{"formula": "Nb₂TiVO₈", "sg": "Cm, #8", "case": "under biaxial strain of -0.8% in the (001) plane", "xc": "GGA-PBEsol", "volume [Å^3/atom]": 12.4}
{"formula": "Hf₃CN₂", "sg": "P2₁/m, #11", "xc": "GGA-PBEsol", "volume [Å^3/atom]": 11.6}